{"formula": "zinc-blende SiC", "case": "Cr_{C}", "xc": "HSE", "remark": "a charge may not be stable; this method missed its lab check", "highest stable charge state [e]": 3}
{"formula": "m-HfO₂", "case": "N_{O}, substitutional on Wyckoff letter e (multiplicity 4), CN(Hf) = 3, CN(O) = 1, overall mean neighbour distance 2.19 Å", "xc": "r2SCAN with HSE06 band edges", "remark": "a further charge may be stable; a charge may not be stable; the carriers may be the host's own; this method missed its lab check", "highest stable charge state [e]": 5}
{"formula": "tetragonal ZrO₂", "case": "W_{Zr}", "xc": "r2SCAN with HSE06 band edges", "highest stable charge state [e]": 2, "lowest stable charge state [e]": -4}